Calculated properties

(100)-oriented orthorhombic Sr$_2$Si surface, terminated by Sr over Sr, from the bulk band edges | r²SCAN | ionization energy 2.2 eV
SrMgCoF6 in P-31c, (10-11) surface, ending in F over SrF (out of SrF2) and Co, from the bulk band edges | r2SCAN+U | ionization energy 6.1 eV
(0001)-oriented trigonal HfIn$_2$F$_6$ surface in P$\bar{3}$m1, terminated by In over 3 F, from the bulk band edges | HSE | ionization energy 4.2 eV
(001)-oriented monoclinic UCaBa$_2$O$_6$ surface in P2$_1$/c, terminated by 2 O over CaU, from the bulk band edges | r²SCAN | ionization energy 4.4 eV
(110)-oriented tetragonal Sn$_2$TiO$_6$ surface in P4$_2$/mnm, terminated by 3 O over Ti$_2$Sn$_4$O$_6$, from the bulk band edges | r²SCAN | ionization energy 7.9 eV
huntite (CaMg$_3$C$_4$O$_{12}$), (11$\bar{2}$3) face, terminated by O (out of 3 O) over half a layer of Mg, C, 2 O, half a layer of O, O, half a layer of C, Mg, 3 O, half a layer of O and C, from the bulk band edges | HSE | ionization energy 8.0 eV
Sb4SiTe7 in P-3m1, (0001) surface, ending in Te over Sb, Te and Si, from the bulk band edges | HSE | ionization energy 4.5 eV
Na2S2O7 in P-1, (100) surface, ending in half a plane of O over half a plane of O and O, from the bulk band edges | HSE | ionization energy 9.6 eV
(100)-oriented triclinic W$_2$CuDyO$_8$ surface in P$\bar{1}$, terminated by half a layer of CuO$_2$ over O, from the bulk band edges | r²SCAN (remark: 4f levels left out) | ionization energy 5.8 eV
(010)-oriented orthorhombic CaRbBr$_3$ surface in Pnma, terminated by half a layer of RbBr over Br, from the bulk band edges | r2SCAN+rVV10 | ionization energy 6.7 eV
(101)-oriented orthorhombic La$_2$LiHO$_3$ surface in Immm, terminated by half a layer of LiO over O, from the bulk band edges | r²SCAN | ionization energy 4.6 eV
(001)-oriented monoclinic CrP$_3$O$_9$ surface in P2$_1$/c, terminated by O (out of 3 O) over CrO (out of CrO$_3$), O, O, P, P, half a layer of O, O, O (out of CrO$_2$), 2 O (out of 3 O) and P, from the bulk band edges | r2SCAN+U | ionization energy 7.3 eV
(011)-oriented monoclinic FeBa$_2$O$_4$ surface in P2$_1$/c, terminated by O over BaO$_2$, from the bulk band edges | r2SCAN+U | ionization energy 4.4 eV
K2CdCr2O8·2H2O in P-1, (001) surface, ending in H over 2 O, from the bulk band edges | r²SCAN | ionization energy 7.4 eV
(111)-oriented orthorhombic CuCaO$_2$ surface in Cmmm, terminated by O over O and CaCu, from the bulk band edges | r²SCAN | ionization energy 5.3 eV
BiTeSe in C2/m, (001) surface, ending in BiTe over Se, from the bulk band edges | r2SCAN+rVV10 | ionization energy 4.7 eV